Formula & Space group & Case & Theory & Computed widest gap near the Fermi level [eV] & Computed gap between filled and empty levels [eV] \\
\hline
Na₈SbSe₇ & Cm, no. 8 & intermediate pair configuration & HISS & 0.698 & 0.698 \\